{"formula": "loss of one H atom from adsorbed AlHI2 to the Al/Sc-terminated Al3Sc(111) surface, leaving AlI2* and H*", "xc": "harmonic transition-state theory on RPBE//rev-vdW-DF2", "log10 k_f(200 °C) in s⁻¹": 11.0, "log10 k_f(300 °C) in s⁻¹": 11.3, "log10 k_f(400 °C) in s⁻¹": 11.6, "log10(k_rev/s⁻¹) at 300 °C, per site at unit coverages": 9.9, "log10 of the fraction of gas-phase collisions with the surface that lead to reaction at 300 °C": 0.0}
{"formula": "a-InGaZnO4 at a low density of 4.75 g/cm³", "case": "H on metal at interstitial H (charge -1)", "xc": "r2SCAN", "remark": "such values missed their lab check, which had only other elements; a learned potential made the glass; some sites aren't minima in HSE06; some sites include a lasting rearrangement of the glass; most sites probably have a lower form", "size of the quadrupole coupling C_Q of ²H (mean over the 7 sites where it's bonded to 1 In) [MHz]": 0.055, "size of the quadrupole coupling C_Q of ²H (mean over the 3 sites where it's bonded to 1 In and 1 Zn) [MHz]": 0.054}
{"formula": "monoclinic (P21/c) ZrO2 with Gd on 12.5% of the cation sites, Ti on 6.25% of the cation sites and compensating vacancies on 3.12% of the O sites", "case": "stress-free, one quasi-random Zr26Gd4Ti2O62 cell", "xc": "HSE06 on r²SCAN+rVV10 geometries", "remark": "not checked against measurements; the polar phase is strongly distorted; 4f levels left out", "offset of the highest occupied level from that of the polar Pca2_1 phase, aligned at the anions [eV]": -0.03, "anion-aligned conduction band edge, with the polar Pca21 phase's conduction band edge as zero [eV]": 0.01}
{"formula": "gaseous YH2⁻", "case": "singlet, anion of: yttrium dihydride", "xc": "ωB97X-D3(BJ)", "yttrium–hydrogen distance (centre to ligand) [angstrom]": 2.036, "angle H-Y-H [degrees]": 112}
{"formula": "a single Ru adatom on bare WC(0001), ending in W", "xc": "transition-state theory on r²SCAN+rVV10", "remark": "this method missed its lab check on barriers", "per-path rate constant for hopping in the lowest-barrier direction at 25 °C [s⁻¹]": 680, "per-path rate constant for hopping in the lowest-barrier direction at 100 °C [s⁻¹]": 63000, "per-path rate constant for hopping in the lowest-barrier direction at 250 °C [s⁻¹]": 1.1e+07, "per-path rate constant for hopping in the lowest-barrier direction at 400 °C [s⁻¹]": 1.9e+08}
{"formula": "reaction RhCp(CO)2* → Rh(cyclo[CCHCHCHCH])(CO)2* + H* on Si-terminated MnP-type RhSi(011) (axes b < a < c)", "xc": "harmonic transition-state theory on RPBE//rev-vdW-DF2", "log10 k_f(200 °C) in s⁻¹": -2.2, "log10 k_f(300 °C) in s⁻¹": 0.4, "log10 k_f(400 °C) in s⁻¹": 2.3, "log10(k_rev/s⁻¹) at 300 °C, per site at unit coverages": -1.5, "log10 of the fraction of gas-phase collisions with the surface that lead to reaction at 300 °C": -14.4}
{"formula": "hydroxylated α-cristobalite SiO2(101) (single silanols, 4.9 OH/nm²)", "case": "surface O atom (bonded to Si, and to Ga of the adsorbate; 0.4 Å below the adsorbate-free surface's top heavy atom) beside the adsorbed product of the step Ga-O-H* + HfCl4 → Ga-O-HfCl3* + HCl (earlier: GaMe3 binds at O-H and loses Me as CH4, then H2O replaces the grafted group's Me with OH, releasing CH4 (twice)), adsorbed at a surface density of 0.61 × 10¹⁴ per cm²", "xc": "r²SCAN on r²SCAN+rVV10 geometries", "remark": "the product may have lower forms", "Bader charge on O in the ground state [e]": -1.47, "Q_Bader of O (final state, incl. core-hole charge) [e]": -0.82}
{"formula": "Ge vacancy (V_Ge) near the interface of a coherent Si0.75Ge0.25 film on Si(001)", "case": "3.4 Å into Si0.75Ge0.25 from interface no. 1, site having 2 Ge and 2 Si atoms as bonding partners", "xc": "TASK", "remark": "one site in one model; one charge is only metastable; includes a wider rearrangement of the stack; the same calculation in HSE06 missed its lab check", "(+2/0) charge transition level above the VBM of Si0.75Ge0.25 [eV]": -0.35, "(+1/0) charge transition level above the VBM of Si0.75Ge0.25 [eV]": -0.41}
{"formula": "wurtzite AlN with Ca on 8.33% of the cation sites and Hf on 8.33% of the cation sites", "case": "stress-free, one quasi-random Al40Ca4Hf4N48 cell, single domain", "xc": "PBEsol", "remark": "not checked against measurements", "second-order elastic constant C11 [GPa]": 309, "second-order elastic constant C12 [GPa]": 135, "second-order elastic constant C13 [GPa]": 116, "second-order elastic constant C33 [GPa]": 265, "second-order elastic constant C44 [GPa]": 93}
{"formula": "Ru (0001), bare", "case": "reaction RuCpEt(CO)2 → C9H9O2Ru* + H* (by C-H scission; RuCpEt(CO)2 = dicarbonyl(cyclopentadienyl)(ethyl)ruthenium) at a full inhibitor layer of acetic acid (bound by AcOH → C2H3O2* + ½ H2; 7.6 per nm²), cell footprint 1.57 nm², gas pressure set to 10 Pa", "xc": "transition-state theory on rev-vdW-DF2//r²SCAN+rVV10", "remark": "not checked against measurements; from a constrained structure, not a true saddle; the final products' energy is unknown; the inhibitors move aside, over an unknown barrier; with estimated vibrations", "common logarithm of the net per-site reaction rate in s⁻¹ at 150 °C, competition from other reactions ignored": -42.6, "common logarithm of the net per-site reaction rate in s⁻¹ at 250 °C, competition from other reactions ignored": -35.0, "common logarithm of the net per-site reaction rate in s⁻¹ at 350 °C, competition from other reactions ignored": -29.9}
{"formula": "cubic RuAl", "sg": "Pm-3m", "case": "under uniaxial tension along [100], all other stress components relaxed", "xc": "r2SCAN", "minimum phonon frequency over q-points commensurate with a small supercell at a tensile strain of 15% (excluding acoustic modes at Γ, imaginary given as negative) [THz]": 1.94}
{"formula": "the reaction Mo(CH2CHCH2)Cp(CO)2* → Mo(CH2CHCH)Cp(CO)2* + H* on Mo(110) precovered with 11.4 H per nm²", "case": "1.75 nm² cell", "xc": "r²SCAN+rVV10//rev-vdW-DF2", "remark": "the same calculation in rev-vdW-DF2 missed its lab check on clean surfaces' barriers; an adsorbed state may be short-lived", "activation barrier relative to the adsorbed reactant [eV]": 0.44}
{"formula": "a-Ga2O3", "case": "O atom (bonded to 3 Ga at 1.85 to 2.00 Å) (the lower in coupling of 2 such), quenched structure 3, no defects", "xc": "r2SCAN", "remark": "such values missed their lab check; a learned potential made the glass", "¹⁷O quadrupole coupling constant (C_Q) [MHz]": 5.63, "electric field gradient asymmetry parameter": 0.17}
{"formula": "free-standing wurtzite (P6_3mc) GaN(10-10) slab with 6 cation layers", "case": "biaxial strain ε = -2%, bare surfaces", "xc": "r²SCAN+rVV10", "remark": "not checked against measurements", "polar displacement at the film centre normalised to bulk, projected on the bulk polarisation direction [%]": 101, "in-plane polar displacement of cations relative to anions at the film centre (magnitude) [angstrom]": 0.616, "unsigned cation–anion polar displacement along the film normal at mid-thickness [angstrom]": 0.000}
{"formula": "wurtzite AlN", "sg": "P63mc", "case": "Os on Al's site, in its lowest form at each charge", "xc": "DD-r²SCAN", "remark": "not checked against measurements", "relaxation volume in charge state 0 [Å3]": 4.7, "dE_f/dε for biaxial strain in the (001) plane, tension positive, q = 0 [meV/%]": -211, "minimum ∂E_form/∂ε over orientations, uniaxial tension along [100] with lateral relaxation, charge state 0 [meV/%]": -94, "highest slope of formation energy vs. tensile strain among defect orientations, uniaxial stress along [100], charge 0 [meV/%]": -38}
{"formula": "antipolar orthorhombic (Pbca) ZrO2 with Ce on 12.5% of the cation sites, with the dopants filling adjacent cation planes in turn, normal to the polar phase's c axis", "case": "fully relaxed Zr28Ce4O64 supercell", "xc": "r²SCAN+rVV10", "shortest edge length of the pseudo-cubic unit cell [angstrom]": 5.091, "length of the middle pseudocubic axis [angstrom]": 5.135, "longest pseudocubic lattice parameter [angstrom]": 5.293}
{"formula": "surface reaction AlBr2I* → AlBrI* + Br* on the Al-terminated γ-TiAl(110) surface", "xc": "RPBE//rev-vdW-DF2", "activation barrier relative to the adsorbed reactant [eV]": 0.08, "E_a,app (from the gas-phase reactant) [eV]": -1.20}
{"formula": "F on O's site in amorphous In-Ga-Zn oxide (In:Ga:Zn = 2:3:1)", "case": "at an O site originally bonded to Ga at 1.91 Å, Zn at 1.95 Å, Zn at 1.98 Å, In at 2.20 Å", "xc": "HSE06 (relaxed in HSE06)", "remark": "a learned potential made the glass; not checked against measurements; one site in one model; a lower form of another sort isn't counted", "ΔE_rxn of O vacancy filling (½F2 reference, charge 0 → +1, E_F = E_C, negative when favored) [eV]": -3.31, "ΔE_rxn of O vacancy filling (½F2 reference, charge +2 → +1, E_F = E_C, negative when favored) [eV]": -4.38}
{"formula": "TiN(100) (clean surface)", "case": "reaction SiMe3(NMe2) → C5H14NSi* + H* (by C-H scission, with the H going to the surface's N; SiMe3(NMe2) = (dimethylamino)trimethylsilane), slab cell with a surface area of 1.16 nm²", "xc": "optB88-vdW//r²SCAN+rVV10", "remark": "not checked against measurements", "reaction energy from the separated reactants to the adsorbed products [eV]": -0.11}
{"formula": "Cu (111), bare", "case": "reaction Ru(EtCp)2 → C14H17Ru* + H* (by C-H scission; Ru(EtCp)2 = bis(ethylcyclopentadienyl)ruthenium) at a full inhibitor layer of benzenethiol (bound by PhSH → C6H5S* + ½ H2; 5.4 per nm²), less one molecule per cell,, slab cell with a surface area of 1.48 nm²", "xc": "r²SCAN+rVV10", "remark": "not checked against measurements; an unconfirmed saddle; the inhibitors move aside, over an unknown barrier", "transition-state energy relative to the separated reactants [eV]": 2.13, "reaction barrier from the adsorbed state [eV]": 2.74, "E_TS(inhibited) − E_TS(uninhibited), each at its best site [eV]": 2.17}
{"formula": "In_1 on clean InAs(110)", "xc": "transition-state theory on HSE06//r²SCAN+rVV10 with r²SCAN+rVV10's prefactor", "remark": "the same calculation in r2SCAN+rVV10 missed its lab check on barriers", "per-path rate constant for hopping in the lowest-barrier direction at 25 °C [s⁻¹]": 1.8e+09, "per-path rate constant for hopping in the lowest-barrier direction at 100 °C [s⁻¹]": 6.8e+09, "per-path rate constant for hopping in the lowest-barrier direction at 250 °C [s⁻¹]": 3.1e+10}
{"formula": "WCl5 adsorbed on bare NiSi(010), in the setting Pnma, whose b is the shortest axis", "case": "coverage 0.89 per nm², intact", "xc": "rev-vdW-DF2", "remark": "may include a relaxation of the slab itself; the thin slab distorts; the surface is metastable, as it has a lower form; at best metastable, as a reacted form is lower in r2SCAN+rVV10", "closest bonding distance of adsorbate W to surface Si [angstrom]": 2.53}
{"formula": "isolated slab of 10 cation layers cleaved from bulk rutile TiO2 (P42/mnm) along the (001) plane", "case": "in-plane lattice constants optimized, areas taken before relaxation, unpassivated", "xc": "r²SCAN+rVV10", "remark": "not checked against measurements; the k-mesh can miss a band edge", "two-surface average ionization energy (IE) [eV]": 6.30, "electron affinity averaged over both surfaces [eV]": 3.71, "theoretical E_gap (counting any surface states) [eV]": 2.59}
{"formula": "(0001)-oriented α-Al2O3 with a hydroxylated surface (15.3 bridging OH sites/nm²)", "case": "ordered monolayer of the silanetriol C10H7F17O3Si (O-H* + R-Si(OH)3 → O-Si(OH)2R* + H2O, R = 1H,1H,2H,2H-perfluorodecyl), 2.56 molecules per square nanometre, with 1 in the computational cell", "xc": "r²SCAN+rVV10 on rev-vdW-DF2 geometries", "remark": "not checked against measurements; the silanes aren't cross-linked", "per-molecule reaction energy ΔE_r (from the uncoated surface and gaseous reactant, ΔE_r < 0 favorable) [eV]": -1.27}